DFT results

compound & theory & remark & electron injection barrier [eV] & hole injection barrier [eV] \\
\hline
Ag$_3$Sb/diamond (001) Schottky contact & r²SCAN with HSE06 band edges & this method failed its lab check & 4.13 & 1.17 \\